First-principles data

IrTe6Br3 (space group R-3c, no. 167), H_i defect
functional: DFT-HSE06
(-/+) defect level above the top of the valence band: 1.34 eV
(-/+) defect level below the bottom of the conduction band: 0.32 eV